First-principles data

Hf3Zr3CoBi2 (space group P-62m, No. 189); SevenNet-l3i5 (machine-learned potential); lowest Γ-point phonon frequency excluding acoustic modes (imaginary reported as negative): 52.16 cm^-1
CaZnGe2O6 (space group R-3, No. 148); HSE06; average electron effective mass: 0.38 m0